At the r2SCAN meta-GGA level, BaAu4 in Cmcm shows a mass density of 12.61 g/cm³, an E_compound − E_competing phases of 23 meV per atom, a cohesive energy of 3.65 eV per atom and an electronic DOS g(E_F) of 0.18 per eV per atom.

According to r2SCAN+rVV10, BiBeH2BO5 in P1, triclinic has a mass density of 5.57 g/cm³, an E_compound − E_competing phases of 36 meV per atom and a cohesive energy of 5.08 eV per atom.

At the r2SCAN meta-GGA level, In3Zr in I4/mmm, tetragonal shows a mass density of 8.12 g/cm³, an E_compound − E_competing phases of -14 meV per atom, a cohesive energy of 3.55 eV per atom and an electronic DOS g(E_F) of 0.28 per eV per atom.

At the r2SCAN+rVV10 level, Ca2Hg in Pnma shows a mass density of 5.07 g/cm³, an E_compound − E_competing phases of -15 meV per atom, a cohesive energy of 2.17 eV per atom and an electronic DOS g(E_F) of 0.80 per eV per atom.

At the r2SCAN meta-GGA level, Ta2LiN3 in Immm, orthorhombic shows a mass density of 11.42 g/cm³, an E_compound − E_competing phases of 45 meV per atom, a cohesive energy of 6.61 eV per atom and an electronic DOS g(E_F) of 0.26 per eV per atom.

According to r2SCAN+rVV10, Tl3Ca4H2 in I4/mmm, tetragonal has a mass density of 6.22 g/cm³, an E_compound − E_competing phases of 14 meV per atom, a cohesive energy of 2.87 eV per atom and an electronic DOS g(E_F) of 0.48 per eV per atom.

At the r2SCAN meta-GGA level, molybdenum tetraphosphide (MoP4) in C2/c, monoclinic shows a mass density of 4.48 g/cm³, a cohesive energy of 4.23 eV per atom and an electronic DOS g(E_F) of 0.06 per eV per atom.

According to r2SCAN+rVV10, Hf3Na4Se14 in C2/c, monoclinic has a mass density of 5.15 g/cm³, an E_compound − E_competing phases of 75 meV per atom and a cohesive energy of 3.99 eV per atom.

According to r2SCAN meta-GGA, CaSr2Sb2 in P-3m1, trigonal has a mass density of 4.13 g/cm³, an E_compound − E_competing phases of 73 meV per atom and a cohesive energy of 3.34 eV per atom.

According to r2SCAN+rVV10, AcKSiSe4 in P21, monoclinic has a mass density of 4.89 g/cm³, an E_compound − E_competing phases of -45 meV per atom and a cohesive energy of 4.43 eV per atom.

At the r2SCAN meta-GGA level, Y2ZnO4 in I4/mmm shows a mass density of 5.80 g/cm³ and a cohesive energy of 6.09 eV per atom.

According to rev-vdW-DF2, MgGa2Sb2Te in P63/mmc has a mass density of 4.79 g/cm³, an E_compound − E_competing phases of 226 meV per atom and an electronic DOS g(E_F) of 0.30 per eV per atom.